Ti-for-Ru substitution at the CSL interface of RuAl(110) and TiN(111) (N-terminated), minimum-energy site, areal solute density 1/1.64 nm⁻², commensurate 13:21 surface cells, θ = 11.3°, ε(TiN) = 1.7%, -1.2% by r²SCAN (remark: an idealized interface, with no sites tried inside the TiN) -> d_min(Ti-N) at the Ti solute 1.96 angstrom, d_min(Ti-Al) at the Ti solute 2.62 angstrom, Ti solute charge from Bader analysis 1.57 e, atomic volume of the Ti solute (Voronoi) 12.1 Å^3